Formula, Symmetry, Functional, Computed bandgap [eV]
BaSrTiF6, P21, r2SCAN+U, 1.58
LiMnFeIrPt2, P4/mmm, r2SCAN meta-GGA, 0.00